DFT results

When T2-B2Mo5Si (at 7.5 gigapascals) is calculated with vdW-DF2, the electronic density of states near the Fermi level (within about 0.4 eV) is 0.623 states/eV per atom.
We ran PET-OMat-S (machine-learned potential) on Ba3NiOP2 (P4/mmm, no. 123) and found that its atomic volume is 30 Å³/atom.
Experimentally, AsB (F-43m) has a smallest direct gap of 4.12 eV (298 K, ellipsometry). When AsB (P-6m2, no. 187) is calculated with r2SCAN+rVV10, the calculated lowest direct bandgap is 0.876 eV.
In experiments on N4Si3 (P63/m), the static permittivity is 7.9 (ceramic, hot-pressed, at 10 GHz). When β-N4Si3 (P6_3/m, no. 176) is calculated with GGA-PBEsol, the low-frequency dielectric constant is 8.